{"compound": "MoSi2", "space_group": "I4/mmm", "system": "Sc dissolved, element-rich limits at μi = μi(pure element) or where a vacancy formation energy reaches zero, other compounds neglected", "method": "PBEsol on r²SCAN geometries", "remark": "the same calculation in r2SCAN missed its lab check; may not be converged with the cell's size; this route is in doubt", "equilibrium activation energy of diffusion by Mo vacancies, from its most stable site (Mo-rich) [eV]": 10.95, "equilibrium activation energy of diffusion by Mo vacancies, from its most stable site (Si-rich) [eV]": 7.98}
{"compound": "CMo2", "space_group": "Pbcn", "system": "Si dissolved, element-rich limits at μi = μi(pure element) or where a vacancy formation energy reaches zero, other compounds neglected", "method": "r2SCAN", "remark": "this method missed its lab check", "equilibrium activation energy of diffusion by Mo vacancies, from its most stable site (Mo-rich) [eV]": 4.69, "equilibrium activation energy of diffusion by Mo vacancies, from its most stable site (C-rich) [eV]": 4.44}
{"compound": "MoC", "space_group": "P-6m2", "system": "dissolved Rh, rich limits set by the pure elements or spontaneous vacancies, ignoring other compounds", "method": "optB86b-vdW on r²SCAN geometries", "remark": "the same calculation in r2SCAN missed its lab check", "equilibrium activation energy of diffusion by Mo vacancies, from its most stable site (Mo-rich) [eV]": 8.99, "equilibrium activation energy of diffusion by Mo vacancies, from its most stable site (C-rich) [eV]": 8.54}
{"compound": "AlMo3", "space_group": "Pm-3n", "system": "Ca dissolved, element-rich limits at μi = μi(pure element) or where a vacancy formation energy reaches zero, other compounds neglected", "method": "optB86b-vdW on r²SCAN geometries", "remark": "the same calculation in r2SCAN missed its lab check; this route is in doubt", "equilibrium activation energy of diffusion by Mo vacancies, from its most stable site (Mo-rich) [eV]": 5.80, "equilibrium activation energy of diffusion by Mo vacancies, from its most stable site (Al-rich) [eV]": 5.50}